Computed values

Na3BiO4 (No. 121); DFT (PBE); mean electron mass: 0.52 electron masses
GaAl2B3P6 (No. 156); DFT (LDA) (remark: doubtful: the gap is so narrow that the bands may be inverted); mean electron mass: 0.40 electron masses
CaPbTi2O6 (No. 99); DFT (PBEsol); mean electron mass: 0.70 electron masses
KLi6BiO6 (No. 166); DFT (PBEsol); mean electron mass: 0.49 electron masses
cubic perovskite YAlO3; DFT (PBEsol); mean electron mass: 0.44 electron masses
tetragonal PbTiO3, +1.5% biaxial strain in the (001) plane; DFT (PBE) (remark: doubtful: it relaxed to a cell whose proportions differ from the given one's by over 8%); mean electron mass: 1.01 electron masses
HfTiSi2O8 (No. 71); LAK; mean electron mass: 0.98 electron masses
MgZn5O6 (No. 156), +2% biaxial strain in the (0001) plane, other dimensions held; PBE+D3 (remark: doubtful: the differences between the cells may be largely numerical noise or rounding); mean electron mass: 0.19 electron masses
BaSrF2Cl2 (Imma); DFT (PBE); mean electron mass: 0.59 electron masses
ordered Hf0.5Zr0.5O2 (No. 7), -4.5% biaxial strain in the (001) plane; BLYP; mean electron mass: 1.05 electron masses
ordered Ga1.5Al0.5O3 (No. 146); DFT (PBE); mean electron mass: 0.26 electron masses
cubic CaHfO3; revTPSS; mean electron mass: 0.49 electron masses
Zn3SSe2 (No. 36), -1.5% biaxial strain in the (100) plane; GLLB-SC; mean electron mass: 0.15 electron masses
GeCO4 (No. 216); PBEsol+U; mean electron mass: 0.62 electron masses
Sc2InGaO6 (R3), -2.25% biaxial strain in the (10-10) plane, other dimensions held; DFT (PBE); mean electron mass: 0.45 electron masses
Sr3ZrTi2O9 (No. 65), -0.75% biaxial strain in the (001) plane; DFT (r2SCAN); mean electron mass: 0.66 electron masses
GaBP2 (No. 160); DFT (LDA); mean electron mass: 0.32 electron masses
cubic perovskite PbSnO3 (No. 221); MS2; mean electron mass: 0.25 electron masses
PbHg2SeTe2 (Imm2), on the lattice of PbCd2SeTe2; DFT (r2SCAN) (remark: doubtful); mean electron mass: 0.21 electron masses
In2AlP2As (No. 44), -3% uniaxial strain along [010], other dimensions held; DFT (PBE); mean electron mass: 0.09 electron masses
SrPbZr2O6 (Pmm2); DFT (LDA) (remark: doubtful); mean electron mass: 0.67 electron masses
GaSbS3 (No. 12); PBE+D3(BJ) (remark: doubtful); mean electron mass: 1.11 electron masses
Cd5MnS5Se (No. 156), at 0.5 GPa; DFT (r2SCAN); mean electron mass: 0.15 electron masses
ordered Ge0.25Si0.75O2 (No. 65); DFT (PBEsol); mean electron mass: 0.42 electron masses